Calculated properties

Task: estimate the hybrid DFT (HSE06) result for interstitial H in amorphous InGaZnO4 (cooled at 270 K/ps) (168-atom sample no. 7) (remark: a learned potential made the glass; not checked against measurements; the RPA puts such levels lower in energy).
Answer: thermodynamic transition level (+1/-1) below E_C (most favorable site per charge state, only hydride configurations at q = -1) -0.87 eV and energy of the conduction band minimum relative to the (+1/-1) transition level, between each charge state's most favourable site -0.71 eV